compound	symmetry	functional	result
CrSc<sub>3</sub>Na<sub>3</sub>O<sub>8</sub>	R-3m	r2SCAN+U	shortest Cr–O distance 1.95 Å; shortest Sc–O distance 2.09 Å; shortest Na–O distance 2.40 Å
FeBaPoO<sub>6</sub>	C2	r2SCAN+U	shortest Fe–O distance 1.87 Å; shortest Po–O distance 2.00 Å; shortest Ba–O distance 2.70 Å